Simulation summary

Ag₂SiSe₃ (Cc)
functional: r2SCAN and r2SCAN+rVV10
highest polar longitudinal optical phonon frequency: 479 cm^-1

Rh2O3 (R-3c)
functional: r2SCAN
highest polar longitudinal optical phonon frequency: 642 cm^-1